DFT results

| Compound | Space group | lab value | Functional | Result |
|---|---|---|---|---|
| MnTi$_{2}$O$_{4}$ spinel | - | density = 4.37 g/cm³ (spinel, pycnometry) | r2SCAN | density ρ 4.56 g/cm3; energy relative to competing phases 39 meV per atom; cohesive energy per atom 6.24 eV atom⁻¹; DOS at the Fermi level 0.44 per eV per atom |
| Y$_{3}$AsSe$_{3}$ | Immm | - | r²SCAN+rVV10 | density ρ 4.98 g/cm3; energy relative to competing phases 54 meV per atom; cohesive energy per atom 5.49 eV atom⁻¹; DOS at the Fermi level 0.11 per eV per atom |
| intermetallic CuAgAl | P2/m | - | r2SCAN | density ρ 7.56 g/cm3; energy relative to competing phases 61 meV per atom; cohesive energy per atom 3.55 eV atom⁻¹; DOS at the Fermi level 0.22 per eV per atom |
| Sb$_{3}$NF$_{6}$ | Pbcm | - | r²SCAN+rVV10 | density ρ 5.35 g/cm3; energy relative to competing phases 68 meV per atom; cohesive energy per atom 3.76 eV atom⁻¹ |